{"formula": "orthorhombic LiSCN", "sg": "Cmcm", "xc": "r²SCAN+rVV10", "wavenumber of the softest optical phonon [1/cm]": 9, "max. Gamma-point phonon frequency (incl. LO/TO splitting) [1/cm]": 2128, "total width of the hyperbolic bands [1/cm]": 253, "wavenumber of the lowest infrared-active vibration [1/cm]": 177}
{"formula": "orthorhombic SrThBr6", "sg": "Pmma", "xc": "r²SCAN+rVV10", "wavenumber of the softest optical phonon [1/cm]": 31, "frequency of the highest phonon mode [1/cm]": 188}
{"formula": "demicheleite-(Br) (BiSBr)", "xc": "r²SCAN+rVV10", "wavenumber of the softest optical phonon [1/cm]": 28, "max. Gamma-point phonon frequency (incl. LO/TO splitting) [1/cm]": 304}
{"formula": "monoclinic Y2O2(C4O4)", "sg": "C2/m", "xc": "r²SCAN+rVV10", "wavenumber of the softest optical phonon [1/cm]": 96, "max. Gamma-point phonon frequency (incl. LO/TO splitting) [1/cm]": 1859, "total width of the hyperbolic bands [1/cm]": 495, "wavenumber of the lowest infrared-active vibration [1/cm]": 98}
{"formula": "tetragonal CsBa2Br4Cl", "sg": "I4/mcm", "xc": "r²SCAN+rVV10", "wavenumber of the softest optical phonon [1/cm]": 39, "frequency of the highest phonon mode [1/cm]": 167}
{"formula": "Hf3Cl10", "sg": "P-1", "xc": "r²SCAN+rVV10", "wavenumber of the softest optical phonon [1/cm]": 49, "max. Gamma-point phonon frequency (incl. LO/TO splitting) [1/cm]": 375}
{"formula": "rhombohedral AgBiS2", "sg": "R-3m", "xc": "DFT (r2SCAN)", "wavenumber of the softest optical phonon [1/cm]": 61, "wavenumber of the lowest infrared-active vibration [1/cm]": 61, "Reststrahlen band width (Re ε < 0) within 30–330 cm⁻¹ [1/cm]": 49}
{"formula": "NaPb2NdS4", "sg": "P4/mmm", "xc": "r²SCAN+rVV10", "wavenumber of the softest optical phonon [1/cm]": 22, "wavenumber of the lowest infrared-active vibration [1/cm]": 22, "Reststrahlen band width (Re ε < 0) within 30–330 cm⁻¹ [1/cm]": 100}
{"formula": "rhombohedral BN9", "sg": "R3", "xc": "r²SCAN+D4", "wavenumber of the softest optical phonon [1/cm]": 60, "max. Gamma-point phonon frequency (incl. LO/TO splitting) [1/cm]": 2274, "total width of the hyperbolic bands [1/cm]": 130}
{"formula": "tetragonal CsPbBr3", "xc": "r²SCAN+rVV10", "wavenumber of the softest optical phonon [1/cm]": 6, "frequency of the highest phonon mode [1/cm]": 158}
{"formula": "lambda-Ta2O5", "xc": "r²SCAN+rVV10", "wavenumber of the softest optical phonon [1/cm]": 60, "max. Gamma-point phonon frequency (incl. LO/TO splitting) [1/cm]": 966}
{"formula": "trigonal BaPb2I6", "sg": "P-31m", "xc": "r²SCAN+rVV10", "wavenumber of the softest optical phonon [1/cm]": -8, "frequency of the highest phonon mode [1/cm]": 124}
{"formula": "CsHfIO6", "sg": "P2/c", "xc": "r²SCAN+rVV10", "wavenumber of the softest optical phonon [1/cm]": 34, "max. Gamma-point phonon frequency (incl. LO/TO splitting) [1/cm]": 897}
{"formula": "monoclinic Sc(SCN)S", "sg": "P21/m", "xc": "r²SCAN+rVV10", "wavenumber of the softest optical phonon [1/cm]": -15, "max. Gamma-point phonon frequency (incl. LO/TO splitting) [1/cm]": 2021}
{"formula": "tetragonal LiICl4", "sg": "P4/n", "xc": "r²SCAN+D4", "wavenumber of the softest optical phonon [1/cm]": 33, "max. Gamma-point phonon frequency (incl. LO/TO splitting) [1/cm]": 399, "total width of the hyperbolic bands [1/cm]": 131, "wavenumber of the lowest infrared-active vibration [1/cm]": 33}
{"formula": "h-BN", "sg": "P63/mmc", "xc": "r²SCAN+rVV10", "wavenumber of the softest optical phonon [1/cm]": 53, "max. Gamma-point phonon frequency (incl. LO/TO splitting) [1/cm]": 1623, "total width of the hyperbolic bands [1/cm]": 323}
{"formula": "monoclinic TaO2I", "sg": "Cm", "xc": "r²SCAN+rVV10", "wavenumber of the softest optical phonon [1/cm]": 3, "max. Gamma-point phonon frequency (incl. LO/TO splitting) [1/cm]": 800}
{"formula": "trigonal K2BaO2", "sg": "P-3m1", "xc": "r²SCAN+rVV10", "wavenumber of the softest optical phonon [1/cm]": 68, "max. Gamma-point phonon frequency (incl. LO/TO splitting) [1/cm]": 409, "K vibrational wavenumber (in phase with its own images) [1/cm]": 157}
{"formula": "demicheleite-(Cl) (BiSCl)", "sg": "Pnma", "xc": "r²SCAN+rVV10", "wavenumber of the softest optical phonon [1/cm]": 27, "max. Gamma-point phonon frequency (incl. LO/TO splitting) [1/cm]": 310}
{"formula": "trigonal BaZnTh2N4", "sg": "P-3m1", "xc": "r²SCAN+rVV10", "wavenumber of the softest optical phonon [1/cm]": 18, "max. Gamma-point phonon frequency (incl. LO/TO splitting) [1/cm]": 818, "total width of the hyperbolic bands [1/cm]": 220}
{"formula": "Ba2PtTe", "sg": "R-3m", "xc": "r²SCAN+rVV10", "wavenumber of the softest optical phonon [1/cm]": 59, "max. Gamma-point phonon frequency (incl. LO/TO splitting) [1/cm]": 140}
{"formula": "rhombohedral Ca2LuBiO6", "sg": "R-3", "xc": "r²SCAN+rVV10", "wavenumber of the softest optical phonon [1/cm]": 123, "max. Gamma-point phonon frequency (incl. LO/TO splitting) [1/cm]": 672, "total width of the hyperbolic bands [1/cm]": 248}
{"formula": "cubic perovskite RbCaCl3", "xc": "r²SCAN+rVV10", "wavenumber of the softest optical phonon [1/cm]": 30, "Reststrahlen band width (Re ε < 0) within 30–330 cm⁻¹ [1/cm]": 87}
{"formula": "ZrO(C4O4)", "sg": "P1", "xc": "r²SCAN+rVV10", "wavenumber of the softest optical phonon [1/cm]": 89, "max. Gamma-point phonon frequency (incl. LO/TO splitting) [1/cm]": 1853, "total width of the hyperbolic bands [1/cm]": 751, "wavenumber of the lowest infrared-active vibration [1/cm]": 89}